the gas-phase dissociative ionization e⁻ + GaHF → GaH⁺ + F + 2 e⁻ by PBE0-D3(BJ)//ωB97X-D3(BJ) (remark: not checked against measurements) → thermochemical threshold energy at 0 K 12.36 eV
gas-phase electron-impact dissociative ionization e + CHF2CF2 → C2HF3⁺ + F + 2e, parent molecule: 1,1,2,2-tetrafluoroethyl radical by B2GP-PLYP-D3(BJ)//ωB97X-D3(BJ) (remark: not checked against measurements) → thermochemical threshold energy at 0 K 12.43 eV
the gas-phase dissociative electron attachment e⁻ + SiHF → SiF⁻ + H by r2SCAN-D4//ωB97X-D3(BJ) (remark: not checked against measurements) → thermochemical threshold energy at 0 K 1.99 eV
gas-phase ion-pair formation e⁻ + GaCl2(OtBu) → GaCl2⁻ + OtBu⁺ (rearranged) + e⁻ by r2SCAN-D4//ωB97X-D3(BJ) (remark: not checked against measurements) → thermochemical threshold energy at 0 K 6.52 eV